According to r²SCAN, MgZr2N3 [Immm] has an E_f of -1.73 eV/atom. At the r²SCAN level, ordered Mg0.8Cd0.2S [Cmc21] shows a net magnetic moment μ of 0.00 μB per atom. According to Meep, on r2SCAN, Mo2AlGe3 [C2] (gap: HSE06, wavelength: 365, period: 100, width: 30, height: 150) has a 365 nm transmittance as a wire-grid polarizer of 58 %. At the r²SCAN level, MgZnSiO4 [Pnma] shows a cell volume per atom of 10.4 Å³/atom. According to DD-RSH-CAM with spin-orbit coupling, SiTe (silicon monotelluride) [Cmc21] has a calculated excess of the smallest direct bandgap over the fundamental bandgap at the DD-RSH-CAM level of 0.11 eV. According to r²SCAN, CaAlSi [Pnma] has a width of the photon-energy range with indefinite permittivity of 0.00 eV, a CIELAB chroma C*_ab of 5, a L* of 75, an a* of 5, a b* color value (+ yellow, − blue) of -2 and a smallest eigenvalue of the plasma frequency tensor of 2.98 eV. At the phonons alone in PBEsol, at 300 K level, Nb3Ga2 [P4/mbm] shows an electron λ_mfp(300 K) of 10.6 nm. At the r²SCAN level, a (311)-oriented surface of CoAl2 [Fm-3m] (without spin polarization) shows a work function Φ of 4.30 eV. At the HSE level, Na2InHf2O2N3 [R-3m] shows a cell volume per atom of 12.5 Å³/atom. According to the Boltzmann equation for a metal (on r2SCAN's electron-phonon coupling, with PBEsol's spin-orbit correction), Ta2CAs [P63/mmc] has an electron mean free path λ at room temperature (r2SCAN, with any SOC correction) of 7.6 nm, a ρ_ph(300 K) from r2SCAN with any SOC correction of 18.12 μΩ cm, a r2SCAN resistivity of a square wire of width 8 nm at room temperature, including any spin-orbit correction of 27.1 μΩ cm, a Drude relaxation time at room temperature (r2SCAN, with any spin-orbit correction) of 9.7 fs, a r2SCAN electrical resistivity anisotropy ratio (max/min, including any SOC correction) of 1.27 and a minimum over directions of the phonon-limited resistivity ρ at room temperature (r2SCAN, with SOC correction if any) of 15.58 μΩ cm. At the r²SCAN level, the (010) surface of V2BeSi3 [C2221] shows a work function Φ of 3.49 eV. According to r2SCAN+U, ordered Sn0.5Ge0.5O2 [Cmmm] (without spin polarization) has a theoretical density of 6.62 g/cm^3.